Compound & Space group & Case & Functional & Median mean free path of heat-carrying phonons [nm] & κ-weighted median phonon speed [km s⁻¹] & Median phonon lifetime (heat-carrying modes) [ps] \\
\hline
BeGeN2 & Pna21 & absolute temperature 600 K & r2SCAN & 82 & 4.8 & 17 \\